rev-vdW-DF2 predicts that Ru(PF3)5(ads) → Ru(PF3)4(ads) + PF3(ads) on O-covered Ru(0001), initial O coverage 7.5 atoms nm⁻² (slab area 1.59 × 10⁻¹⁴ cm² per cell) (remark: this method missed its lab check on clean surfaces' barriers) has an activation energy from the adsorbed reactant of 0.98 eV and an apparent activation barrier, referenced to the gas-phase reactant of 0.30 eV.

r²SCAN-D4//ωB97X-D3(BJ) gives the gas-phase dissociation SnCp2 → SnCp + Cp (remark: not checked against measurements) a dissociation energy at 0 K of 2.62 eV.

r²SCAN gives a Zn atom (bonded to 5 O at 2.01 to 2.27 Å) in In-Ga-Zn oxide (amorphous, 2:1:2 metal atomic ratio) (pristine, quenched model 1) (remark: such values missed their lab check; a learned potential made the glass) a ⁶⁷Zn NMR quadrupolar coupling parameter C_Q of -13.8 MHz and an asymmetry parameter of the nuclear quadrupole interaction of 0.35.

harmonic transition-state theory on optB88-vdW//rev-vdW-DF2 predicts that the IrCl(CO)3 + AlI3 → Ir(CO)3 + AlClI3 reaction with all species adsorbed on Al/Ir-terminated IrAl(110) (remark: the same calculation in rev-vdW-DF2 missed its lab check on barriers; a bond is so stretched that an adsorbate may be little more than its pieces; the barrier may be far too high, as the path may not begin at the reactant's lowest pose; only an estimate, as no saddle converged) has a log10 kb (s⁻¹ per site, unit coverages) at 300 °C of -0.7.

DFT-LDA predicts that rutile-phase TiO2 with 1 substitutional S on the O sublattice per 8-formula-unit supercell (stress-free, space group Cm, the ideal rutile cell's axes a ≤ b) (remark: not checked against measurements; undoped rutile TiO2 comes out much too soft; includes local shifts around the defects) has an average Ti polar off-centering along a of 0.094 angstrom, an average Ti polar off-centering along b of 0.072 angstrom and a mean polar off-centring of titanium along the c axis of 0.000 angstrom.

ωB97M-V//PBE0-D3(BJ) gives the gas-phase reaction TiBr3 → TiBr2 + Br (remark: unsure, as CCSD(T) disagrees) a reaction enthalpy for bond cleavage at 298 K of 342.2 kJ mol⁻¹, a free energy change ΔG for the reaction at 298 K, 1 bar of 303 kJ mol⁻¹, a free energy change ΔG for the reaction at 500 K, 1 bar of 275 kJ mol⁻¹ and a free energy change ΔG for the reaction at 700 K, 1 bar of 248 kJ mol⁻¹.

RPBE//rev-vdW-DF2 predicts that TaH* → Ta* + H* on Si-terminated TaSi2(10-12) (remark: the surface itself rearranges) has an activation energy from the adsorbed reactant of 0.33 eV.

r²SCAN predicts that rhodium diffusion via vacancies in TiSi2 (No. 70) (Ti-site substitutional–vacancy pair, vacancy also on the Ti site, a shortest and c longest axis) has a QTAIM charge of Rh in the ground-state configuration of -0.80 e, a Rh magnetic moment in the lowest-energy configuration of 0.0 μ_B, a relaxation volume in the lowest-energy state of -8.2 Å^3, a d_min(Rh-Si) in the lowest-energy configuration of 2.50 angstrom and a d_min(Rh-Ti) in the lowest-energy configuration of 3.20 angstrom.

ωB97M-V/SMD//B3LYP-D4 gives the second transition state in the aqueous cleavage of the Si-Si bond of Si(OH)3-SiH2OH (a cluster model of silicon) by water (3 further explicit waters, in pure water, associative path; at this point: H transfer) a Wiberg bond index of the Si–Si bond to the leaving group of 0.84, an IAO charge on the central Si atom of 1.49 e and a net atomic charge of the leaving Si from IAO population analysis of 0.74 e.

DD-r²SCAN predicts that the point defect Be_In in bixbyite In2O3 (No. 206) (indium site having 6 oxygen neighbours, mean distance 2.19 Å, excess of spin-up over spin-down worth 2 μB at charge +1 and 1 μB at charge 0) (remark: the same atoms are lower as another defect; such values missed their lab check) has a PL FWHM (0 K, electron capture, initial charge +1) of 0.49 eV.

r²SCAN+rVV10 predicts that an isolated slab with 8 metal-atom layers built from bulk P21/c Hf0.5Zr0.5O2 in the (110) orientation (alternate-plane Hf/Zr ordering, ε_biaxial = -1.5%, bare surfaces) (remark: not checked against measurements; the k-mesh can miss a band edge) has a depth of the bulk conduction band minimum below the higher of the two surface vacuum levels of 1.78 eV and an electron affinity (EA) based on the bulk conduction band edge, on the side where the vacuum level is lower of 1.73 eV.

PBE0-D3(BJ)//ωB97X-D3(BJ) predicts that the gas-phase ion-pair formation e⁻ + Ga(MeCp)Me2 → Ga(MeCp)Me⁺ + CH3⁻ + e⁻ (remark: not checked against measurements) has a thermochemical threshold at 0 K of 8.36 eV.